D022 titanium trialuminide was studied in LDA, where its volume equals 15.1 Å³/atom.